Calculated properties

ZnMe2 adsorbed on bare Rh(111), coverage 1.01 per nm², reacted: split into ZnCH3 (on Rh) and CH3 (on Rh), 1 Zn-C bond opened by vdW-DF2 => shortest C(adsorbate)-Rh(surface) bond length 2.13 Å